Compound & System & Method & Remark & Estimated outward kinetic energy of the ejected ZrF2O after a recoil of 12.28 eV [eV] \\
\hline
fluorinated monoclinic ZrO2(001), with 7.5 bridging F per nm² & recoil ejection of ZrF from the surface, kick along the outward normal to the group ZrF as a whole with ligands that it shared with its neighbours, which has 4 Zr-O, 1 Zr-F and 1 F-Zr bonds to the surface and whose Zr lies 1.14 Å below the highest atom, 1.07 nm² cell at 0 K & r²SCAN molecular dynamics & not checked against measurements; may be off, as the trajectory didn't conserve energy well & 0.27 \\